When CaAl₄Se₇ in #31 is calculated with r2SCAN+rVV10, the ⟨q_Bader⟩(Ca) is 1.56 e, the ⟨q_Bader⟩(Al) is 2.22 e and the ⟨q_Bader⟩(Se) is -1.49 e. When SrSe₂ in #140 is calculated with HSE06, the calculated band gap E_g is 1.49 eV. We ran r2SCAN on FrAu in #63 and found that its Re ε_r at 633 nm wavelength is 6.5 and its imaginary part of the dielectric constant at a wavelength of 633 nm is 7.0. When Ga₂V₂O₇ in #15 is calculated with r2SCAN+U, the net magnetization is 0.18 μ_B/atom. When MgMnSnO₄ in #74 is calculated with r2SCAN+U, the average electron effective mass is 0.32 mₑ. We ran r2SCAN+rVV10 on K₂PdBr₄F₂ in #12 and found that its formation energy per atom is -1.48 eV/atom. When ScCoNi2Ga4 in R-3m is calculated with r2SCAN, the reflectance at a wavelength of 450 nm is 45 %, the reflectance at a wavelength of 550 nm is 48 %, the reflectance at a wavelength of 633 nm is 51 % and the reflectance at a wavelength of 650 nm is 51 %. We ran r2SCAN on PtS in #84 and found that its bandgap (r2SCAN, SOC not included) is 0.46 eV. As measured, PtS (P42/mmc) has an optical gap of 0.8 eV (298 K).